Computed values

With LDA, we obtain for hexagonal diamond Si in P63/mmc a shear modulus (Hill average) of 64.77 GPa, a Young's modulus (Hill average) of 158.9 GPa, an elastic constant C11 of 194.4 GPa, an elastic constant C12 of 54.50 GPa and an elastic constant C13 of 37.67 GPa. Experiment gives Si (Fd-3m) a shear modulus of 67 GPa (polycrystal, 298 K) and a Young's modulus of 161 GPa (polycrystal, polysilicon).

With MACE-MPA-0 (machine-learned potential), we obtain for Cs3Bi2 in C2/c, no. 15 (+1% strain along [100], no Poisson relaxation) an energy relative to the unstrained cell of 0.365 meV/atom and a uniaxial stress, positive in tension of 0.214 GPa.

Calculations on SiGe in P63/mmc, no. 194 with PBE yield a density of 4.542 g/cm³, a mean distance to the nearest neighbour of 2.643 Å, a lattice constant a of 3.817 Å, a lattice constant c of 5.835 Å and a shortest distance from Si to another atom of 2.643 Å.

With r²SCAN, we obtain for ScAlN2 in P-6m2, no. 187 (lattice fixed to that of InAlN2) (remark: without LO-TO splitting) a top optical phonon of 633 cm-1.